{"compound": "CoNi2Zn", "space_group": "R-3m", "system": "(11-20) surface, 6.3 Å film", "method": "HSE06", "remark": "doubtful: the run may have ended in a false, metastable or unconverged electronic or spin state", "magnetic moment [μB/atom]": 0.95}
{"compound": "CrAl4", "system": "(101)-oriented slab, film thickness ca. 12 Å, Miller indices {215} in the underlying tetragonal lattice, Au substitution at the outermost Al positions", "method": "rMS-RPBEl", "magnetic moment [μB/atom]": 0.41}
{"compound": "CsVI3", "space_group": "P63/mmc", "system": "(10-10) surface, 20.7 Å film", "method": "HSE12", "remark": "not the ground state", "magnetic moment [μB/atom]": 0.60}
{"compound": "monoclinic Mg2VBr6", "space_group": "C2/m", "system": "free-standing 2D crystal, 2L", "method": "HSE06+D3(BJ)", "magnetic moment [μB/atom]": 0.33}
{"compound": "orthorhombic CrMoAs2", "space_group": "Pmc2_1", "system": "(110) face, film thickness 14.5 Å", "method": "SCAN+rVV10", "remark": "doubtful", "magnetic moment [μB/atom]": 0.49}
{"compound": "Pd3NiCu2", "space_group": "P4/mmm", "system": "(110) surface, 6.2 Å film", "method": "HISS", "magnetic moment [μB/atom]": 0.32}
{"compound": "SmRuGe", "space_group": "P4/nmm", "system": "(100) surface, 4.3 Å film", "method": "PBEsol", "magnetic moment [μB/atom]": 1.87}
{"compound": "orthorhombic dicobalt germanide (Co2Ge)", "space_group": "Pnma", "method": "HSE06", "magnetic moment [μB/atom]": 0.88}
{"compound": "MnPd2O6", "space_group": "P-31m", "system": "sheet, 1 layer", "method": "LDA", "magnetic moment [μB/atom]": 0.33}
{"compound": "VPt3S4Se4", "space_group": "Pm", "method": "rVV10", "magnetic moment [μB/atom]": 0.08}
{"compound": "hexagonal Nb2CrFe3", "space_group": "P6_3/mmc", "method": "PBEsol", "magnetic moment [μB/atom]": 0.28}
{"compound": "RbNa2NiO2", "space_group": "I4/mmm", "method": "r2SCAN", "magnetic moment [μB/atom]": 0.17}
{"compound": "HfZr2TiMo2O12", "space_group": "P1", "method": "r2SCAN", "magnetic moment [μB/atom]": 0.22}
{"compound": "NiCu", "space_group": "Pnma", "system": "(100) surface, 10.5 Å film", "method": "HSEsol", "remark": "doubtful", "magnetic moment [μB/atom]": 0.41}
{"compound": "tetragonal Fe2Al", "space_group": "I4_1/amd", "system": "(001) face, film thickness 22.3 Å", "method": "LDA", "magnetic moment [μB/atom]": 1.35}
{"compound": "Co6BSiGe", "space_group": "P-6", "method": "PBEsol+SOC", "magnetic moment [μB/atom]": 0.52}
{"compound": "Cd4FeOTeSe3", "space_group": "P1", "method": "r2SCAN", "magnetic moment [μB/atom]": 0.40}
{"compound": "tetragonal YCr2CoC", "space_group": "P4/mmm", "method": "r2SCAN", "remark": "doubtful: the cell isn't fully relaxed", "magnetic moment [μB/atom]": 1.25}
{"compound": "WIr3Co2", "system": "(110)-oriented slab, film thickness ~8 Å, plane indexed on the ordered lattice, Cu replacing the outermost Co atoms", "method": "BEEF-vdW", "magnetic moment [μB/atom]": 0.30}
{"compound": "hexagonal Ca3MnGa3Ge2", "space_group": "P-62m", "system": "(10-10) face, film thickness 12.0 Å", "method": "HISS", "magnetic moment [μB/atom]": 0.48}
{"compound": "orthorhombic UPO4Cl", "space_group": "Cmcm", "system": "(001) face, film thickness 7.0 Å", "method": "PBEsol+U", "magnetic moment [μB/atom]": 0.29}
{"compound": "rhombohedral Ru2CoNi2Al3", "space_group": "R3m", "system": "(11-20) face, film thickness 6.1 Å", "method": "PBEsol", "magnetic moment [μB/atom]": 0.35}
{"compound": "triclinic V2Se3", "space_group": "P-1", "system": "(100) face, film thickness 12.3 Å", "method": "r2SCAN", "remark": "not the ground state", "magnetic moment [μB/atom]": 0.80}
{"compound": "FePt2", "space_group": "P-62m", "method": "r2SCAN", "magnetic moment [μB/atom]": 1.33}
{"compound": "Rh6CoPt2", "system": "(100) film, about 11 Å thick (on the ordered crystal's own axes), with Cu for the outermost Rh", "method": "r2SCAN", "magnetic moment [μB/atom]": 0.65}
{"compound": "tetragonal LaCoSb2", "space_group": "P4/nmm", "system": "(100) face, film thickness 4.3 Å", "method": "r2SCAN", "magnetic moment [μB/atom]": 0.00}
{"compound": "orthorhombic RuFeIr4", "space_group": "Pmmm", "system": "(110) face, film thickness 6.5 Å", "method": "HSE06", "magnetic moment [μB/atom]": 0.61}
{"compound": "orthorhombic Co2PtNi3", "space_group": "Amm2", "system": "(010) face, film thickness 3.9 Å", "method": "PBEsol", "magnetic moment [μB/atom]": 1.11}
{"compound": "Fe3RuCo2Ni2", "space_group": "Fmm2", "method": "BEEF-vdW", "magnetic moment [μB/atom]": 1.34}
{"compound": "TbIr2B2", "space_group": "Fddd", "method": "HSE06", "magnetic moment [μB/atom]": 1.25}
{"compound": "monoclinic Y2NiF8", "space_group": "C2/m", "method": "HSE03", "magnetic moment [μB/atom]": 0.18}
{"compound": "monoclinic iron difluoride (FeF2)", "space_group": "C2/m", "system": "(100) face, film thickness 7.7 Å", "method": "HSE03", "remark": "not the ground state", "magnetic moment [μB/atom]": 1.33}